DFT results

We ran rVV10 on CdAt2 (space group R-3m) (external pressure of 1.5 GPa) and found that its calculated band-gap energy is 0.91 eV.

When CsCl-type MgSc is calculated with PBEsol, the calculated band-gap energy is 0.00 eV.

We ran HSE06 on TaRh2Ru intermetallic (space group P4/mmm) and found that its calculated band-gap energy is 0.00 eV.

When NiCu intermetallic (space group C2/m) is calculated with HSE06, the calculated band-gap energy is 0.00 eV.

We ran r2SCAN+D3(BJ)-ATM on zinc telluride (space group P6_3mc) and found that its calculated band-gap energy is 1.87 eV. When ZnTe (F-43m) is measured, the band gap is 2.26 eV (bulk).

When Hf2ZrSiO8 (space group I-4) is calculated with LDA, the calculated band-gap energy is 4.17 eV.

When orthorhombic nickel germanide ((001)-plane biaxial strain: -3%) is calculated with HSE06, the calculated band-gap energy is 0.00 eV.

When scheelite calcium tungstate is calculated with AM05, the calculated band-gap energy is 3.98 eV.

When K3Ag3Sb2 (potassium silver antimonide) (space group R-3m) is calculated with LDA, the calculated band-gap energy is 1.15 eV.

When YNiSi (yttrium nickel silicide) (space group P-6m2) (lattice parameters set to YAuSi values) is calculated with OFR2, the calculated band-gap energy is 0.00 eV.

When Ga3AlAsSb3 (space group P3m1) (-2% uniaxial strain along [11-20]) is calculated with PBEsol, the calculated band-gap energy is 0.00 eV.

When Cu2AgZn intermetallic (space group Pm) is calculated with LDA, the calculated band-gap energy is 0.00 eV.

We ran HISS on PtCuAsS2 (space group Cmc21) (remark: doubtful) and found that its calculated band-gap energy is 0.97 eV.

We ran r²SCAN on K3NaMoWO8 (space group P3m1) (uniaxial strain ε = -0.5% along [11-20]) and found that its calculated band-gap energy is 5.03 eV.

We ran r²SCAN on BeZnSe2 (beryllium zinc selenide) (space group P3m1) (uniaxially strained by -4.5% along [0001], zero transverse strain) and found that its calculated band-gap energy is 3.14 eV.

We ran HSE12s+SOC on Ga5Al2P3Sb4 (space group R3m) and found that its calculated band-gap energy is 0.00 eV.

We ran GW (G₀W₀@r2SCAN) on CdTiSeO6 (space group P312) and found that its calculated band-gap energy is 3.49 eV.

We ran r²SCAN on Ge2SiC (space group R3m) and found that its calculated band-gap energy is 0.00 eV.

We ran HSE06 on Ba2LaBiO6 (barium lanthanum bismuth oxide) (space group C2/m) and found that its calculated band-gap energy is 3.66 eV. In experiments on it, the optical gap is 1.77 eV (monoclinic double perovskite, powder, diffuse reflectance).

When CaB2SiO6 (space group R-3) is calculated with WC, the calculated band-gap energy is 5.83 eV.

We ran HSE06 on PdTe2 (space group P-3m1) (-0.75% uniaxial strain along [0001]) and found that its calculated band-gap energy is 0.00 eV. Experiment gives unstrained PdTe2 (C6, P-3m1) a band gap of 0 eV (a metal, no gap).

We ran HSE06 on B4N3As (space group P3m1) ((0001)-plane biaxial strain: +2.4%) and found that its calculated band-gap energy is 0.00 eV.

We ran LAK on orthorhombic palladium monosilicide and found that its calculated band-gap energy is 0.00 eV. In experiments on it, the band gap is 0 eV (B31, a metal, no gap).

We ran r²SCAN on V5Mo intermetallic (space group P-3m1) ((0001)-plane biaxial strain: +1.2%) and found that its calculated band-gap energy is 0.00 eV.